First-principles data

When Hf4CN2 (No. 119) (-2.25% uniaxial strain along [110]) is calculated with GGA-PBE, the atomic volume is 14 A^3/atom.